monoclinic NbMo3Te8 (Pm, no. 6); r²SCAN+D3(BJ)-ATM (remark: doubtful: it includes the strain energy of another functional's geometry); enthalpy of formation: -0.34 eV per atom
rhombohedral Lu3GaO6 (R-3, no. 148); PBE (remark: doubtful: it includes the strain energy of another functional's geometry); enthalpy of formation: -3.10 eV per atom
wurtzite indium antimonide; LDA; enthalpy of formation: -0.08 eV per atom [experiment: InSb (cubic, F-43m): formation enthalpy -30.5 kJ/mol (298 K)]
monoclinic Zr2NiZnAl2 (C2/m, no. 12); PBEsol; enthalpy of formation: -0.44 eV per atom
tetragonal CaB2C2 (I4/mcm, no. 140); SevenNet-0 (machine-learned potential); enthalpy of formation: -0.43 eV per atom
tetragonal RuNiCu (I4mm, no. 107); PBEsol (remark: doubtful: it includes the strain energy of another functional's geometry); enthalpy of formation: 0.19 eV per atom
rhombohedral La2TeI2 (R-3m, no. 166), free-standing 2D crystal, 1-layer; PBE+D3(BJ); enthalpy of formation: -1.64 eV per atom
monoclinic Mg2Ga3AlO8 (Cm, no. 8); optB88-vdW (remark: doubtful: it includes the strain energy of another functional's geometry); enthalpy of formation: -2.57 eV per atom
cubic TaIn3 (Fm-3m, no. 225); PBE; enthalpy of formation: 0.68 eV per atom
rhombohedral InGa3O6 (R3, no. 146); SevenNet-l3i5 (machine-learned potential); enthalpy of formation: -1.73 eV per atom
Ta4Nb4CP7 (Imm2); rev-vdW-DF2 (remark: doubtful: it includes the strain energy of another functional's geometry); enthalpy of formation: -0.85 eV per atom
Mg2ZnSi3N6 (P31m); PBE; enthalpy of formation: -0.68 eV per atom
trigonal Re2MoO9 (P-3m1, no. 164); PBEsol; enthalpy of formation: -1.78 eV per atom
Co2Si (Pnma); PBE; enthalpy of formation: -0.44 eV per atom [experiment: formation enthalpy -115 kJ/mol (298 K)]
FeNi2Br6 (C2/m), sheet, 1 layer; PBEsol (remark: doubtful: it includes the strain energy of another functional's geometry); enthalpy of formation: -0.54 eV per atom
monoclinic Fe3Co2Pt (P2/m, no. 10); PBE; enthalpy of formation: -0.07 eV per atom